Simulation summary

dielectric-dependent PBE0 predicts that the 4H-SiC–amorphous Mg₂Nb₂O₇ interface (remark: a learned potential made the glass) has a calculated gate dielectric bandgap of 5.680 eV.
dielectric-dependent PBE0 gives the GaN–amorphous Hf₀.₆Ho₀.₄O₁.₈ interface (remark: a learned potential made the glass; 4f levels left out) a calculated gate dielectric bandgap of 5.991 eV.
dielectric-dependent PBE0 predicts that the GaP–amorphous B₂Hf₂O₇ interface (remark: a learned potential made the glass; this method failed its lab check) has a calculated gate dielectric bandgap of 7.322 eV.
dielectric-dependent PBE0 gives the GaN–amorphous B₀.₇Y₀.₃O₁.₅ interface (remark: a learned potential made the glass) a calculated gate dielectric bandgap of 8.101 eV.
dielectric-dependent PBE0 predicts that the GaN–amorphous Sc₀.₇Nb₀.₃O₁.₈ interface (remark: a learned potential made the glass) has a calculated gate dielectric bandgap of 5.448 eV.
dielectric-dependent PBE0 predicts that the Si–amorphous La₀.₆Zr₀.₄O₁.₇ interface (remark: a learned potential made the glass; this method failed its lab check) has a calculated gate dielectric bandgap of 5.550 eV.
dielectric-dependent PBE0 predicts that amorphous Y0.7P0.3O1.8 on SiGe (remark: a learned potential made the glass; this method failed its lab check) has a calculated gate dielectric bandgap of 7.058 eV.
dielectric-dependent PBE0 gives amorphous Si0.6Sc0.4O1.8 on GaN (remark: a learned potential made the glass) a calculated gate dielectric bandgap of 7.853 eV.
dielectric-dependent PBE0 gives the 4H-SiC–amorphous Sr₀.₈Al₀.₂O₀.₈N₀.₂ interface (remark: a learned potential made the glass) a calculated gate dielectric bandgap of 2.614 eV.
dielectric-dependent PBE0 predicts that the GaAs–amorphous B₂O₃ interface (remark: a learned potential made the glass; this method failed its lab check) has a calculated gate dielectric bandgap of 10.384 eV.
dielectric-dependent PBE0 predicts that the Ge–amorphous Hf₀.₆Sc₀.₄O₁.₈ interface (remark: a learned potential made the glass; this method failed its lab check) has a calculated gate dielectric bandgap of 6.074 eV.
dielectric-dependent PBE0 predicts that amorphous Ta0.6Ti0.4O1.97N0.22 on 4H-SiC (remark: a learned potential made the glass) has a calculated gate dielectric bandgap of 4.569 eV.
dielectric-dependent PBE0 gives the GaN–amorphous Al₀.₅Ba₀.₅O₀.₇₆N₀.₃₃ interface (remark: a learned potential made the glass) a calculated gate dielectric bandgap of 3.385 eV.
dielectric-dependent PBE0 predicts that amorphous Hf0.7B0.3O1.85 on GaN (remark: a learned potential made the glass) has a calculated gate dielectric bandgap of 6.813 eV.
dielectric-dependent PBE0 gives the 4H-SiC–amorphous La₀.₈Zr₀.₂O₁.₆ interface (remark: a learned potential made the glass) a calculated gate dielectric bandgap of 5.475 eV.
dielectric-dependent PBE0 gives amorphous Ti0.7Sn0.3O2 on 4H-SiC (remark: a learned potential made the glass) a calculated gate dielectric bandgap of 4.775 eV.
dielectric-dependent PBE0 predicts that the Ge–amorphous Y₂O₃ interface (remark: a learned potential made the glass; this method failed its lab check) has a calculated gate dielectric bandgap of 5.464 eV.
dielectric-dependent PBE0 predicts that amorphous Zr0.8Ca0.2O1.8 on 4H-SiC (remark: a learned potential made the glass) has a calculated gate dielectric bandgap of 5.817 eV.
dielectric-dependent PBE0 predicts that the GaN–amorphous Mg₂Nb₂O₇ interface (remark: a learned potential made the glass) has a calculated gate dielectric bandgap of 5.680 eV.
dielectric-dependent PBE0 predicts that the GaAs–amorphous Ga₀.₈Al₀.₂O₁.₅ interface (remark: a learned potential made the glass; this method failed its lab check) has a calculated gate dielectric bandgap of 5.012 eV.
dielectric-dependent PBE0 gives the GaN–amorphous Ga₀.₈La₀.₂O₁.₅ interface (remark: a learned potential made the glass) a calculated gate dielectric bandgap of 5.054 eV.
dielectric-dependent PBE0 predicts that amorphous Hf0.8Pr0.2O1.63N0.18 on AlGaAs2 (remark: a learned potential made the glass; this method failed its lab check; 4f levels left out) has a calculated gate dielectric bandgap of 5.193 eV.
dielectric-dependent PBE0 predicts that the 4H-SiC–amorphous Ta₀.₈Al₀.₂O₂.₃ interface (remark: a learned potential made the glass) has a calculated gate dielectric bandgap of 5.669 eV.
dielectric-dependent PBE0 predicts that the 4H-SiC–amorphous Si₀.₆Sc₀.₄O₁.₈ interface (remark: a learned potential made the glass) has a calculated gate dielectric bandgap of 7.853 eV.